Simulation summary

At the revTPSS level, In2PSb (R3m) shows a near-Fermi-level density of states (DOS, window half-width ≈ 0.4 eV) of 0.067 states/eV per atom.
According to GGA-PBEsol, monoclinic ZrTaGe2Si2 (C2, No. 5) (m/n superlattice, m = 1, n = 1) has a near-Fermi-level density of states (DOS, window half-width ≈ 0.4 eV) of 0.285 states/eV per atom.
According to r²SCAN, hexagonal Mn2SbAs (P-6m2, No. 187) (m/n superlattice, m = 1, n = 1) has a near-Fermi-level density of states (DOS, window half-width ≈ 0.4 eV) of 0.464 states/eV per atom, a spin polarisation near the Fermi level of 3.62 % and a max. atomic spin moment m_s of 3.253 μB.
At the rSCAN level, tetragonal Ta4CN2 (I-4m2, No. 119) shows a near-Fermi-level density of states (DOS, window half-width ≈ 0.4 eV) of 0.367 states/eV per atom.